Task: estimate the BLYP result for a neutral Li monovacancy (site 1 of 2) in Li2YScSe4 (space group P2/m, No. 10) (32-atom cell, from the pure elements) (remark: doubtful: it includes the strain energy of another functional's geometry).
Answer: ΔEf 2.78 eV

Q: What does HSE12s give for I substituting for Se (site 3 of 3) in La6GeSe5 (space group C2/m) (1 in 15)?
A: The mean density of states in a window of roughly ±0.4 eV centred on EF is 0.407 states/eV per atom.